DFT results

According to r²SCAN+SOC, hexagonal SrPt2Cd3 (P6/mmm, hexagonal) has a density of states within about 0.2 eV of the Fermi energy of 0.383 states/eV per atom.

According to r2SCAN, TaTiMo2P4 (Amm2) has a density of states within about 0.2 eV of the Fermi energy of 0.344 states/eV per atom.